compound; system; method; d(Cu_ads–Al_surf), shortest [angstrom]; shortest copper-copper bond from adsorbate to surface [angstrom]; d(O_ads–Al_surf), shortest [angstrom]; longest intra-adsorbate C-C bond length [angstrom]; longest C-O bond length in the adsorbate [angstrom]; longest Cu-O bond length in the adsorbate [angstrom]
Cu(acac)2 adsorbed on Al/Cu-terminated η2-CuAl(001) (axes b < c < a); acac: acetylacetonate; rev-vdW-DF2; 2.44; 2.45; 1.80; 1.51; 1.32; 2.18